r²SCAN gives trirutile magnesium antimonate a r2SCAN electronic dielectric constant of 3.82.
r²SCAN predicts that Tl₂SrO₂ [R-3m, #166] has a r2SCAN electronic dielectric constant of 6.39.
r²SCAN predicts that magnesium thiocyanate [C2/m, #12] has a r2SCAN electronic dielectric constant of 3.06.
r²SCAN gives SeS2 [R-3m] a r2SCAN electronic dielectric constant of 18.14.